breakdown of Rh(CH2CHCH2)2 already adsorbed on rhodium (100) into Rh(CH2CHCH2)* and CH2CHCH2* / rev-vdW-DF2 (remark: this method missed its lab check) / activation barrier from the adsorbed reactant: 0.28 eV
H2* → 2 H* on Cp-precovered Ir(211) (2.2 Cp/nm²), 1.82 nm² cell / rev-vdW-DF2 (remark: this method missed its lab check on clean surfaces' barriers; it may split as it lands; the saddle is mainly another motion than the bond's breaking) / activation barrier from the adsorbed reactant: 0.11 eV
reaction MoH2(EtCp)2* → MoH2(EtCp)* + (EtCp)* on Mo(110) / optB88-vdW//rev-vdW-DF2 (remark: the same calculation in rev-vdW-DF2 missed its lab check; an adsorbate's ring lies on the surface, and has nearly left its metal; it probably has a faster way to split) / activation barrier from the adsorbed reactant: 0.28 eV
NH3* → NH2* + H* step on ruthenium(0001) carrying 3.1 preadsorbed N,N'-dimethylacetamidinate (Me-amd) ligands per nm², 1.59 nm² cell, Me-amd: N,N'-dimethylacetamidinate / rev-vdW-DF2 (remark: this method missed its lab check on clean surfaces' barriers) / activation barrier from the adsorbed reactant: 1.19 eV / reverse activation barrier from the separately adsorbed products: 1.64 eV / energy of the transition state relative to the gas-phase reactant: 0.65 eV